Calculated properties

With WC+SOC, we obtain for δ′-niobium mononitride (+1.5% strain along the [11̄00] axis, no transverse cell relaxation) a density of states within about 0.2 eV of the Fermi level of 0.216 states/eV per atom and a mean Fermi velocity of 4.434 10⁵ m/s.
With r2SCAN, we obtain for HfFeIrAl [F-43m] (on the lattice of HfFeIrIn) a mean distance to the nearest neighbour of 2.747 Å and a mean distance from the Al site to its 8 nearest neighbours of 2.747 Å.